Crystal	System	Theory	Remark	Smallest-magnitude ¹¹⁹Sn A-tensor principal component [MHz]	Intermediate-magnitude principal component of the tin-119 hyperfine interaction [MHz]	A(¹¹⁹Sn) principal value (largest in magnitude) [MHz]
baddeleyite-type HfO₂	C-Sn pair (C_O–Sn_Hf), charge +1, spin 1/2, on the O site with 3 Hf at a mean 2.08 Å, about C1 symmetry, nucleus: Sn with 5 O at 2.06 to 2.19 Å and 1 C at 2.14 Å, part of the defect, 2.14 Å from the atom with the most spin	hybrid DFT (HSE06)	this charge is never the stable one; the isotropic part lacks core polarization	724	734	758
cassiterite (SnO₂)	Sn-site Ag, charge -1, spin 1, about D2h symmetry, nucleus: Sn with 6 O at 2.02 to 2.08 Å, 3.72 Å from the atom with the most spin, mean of 4 alike	hybrid DFT (HSE06)	the isotropic part lacks core polarization	-1.55	-1.64	-9.91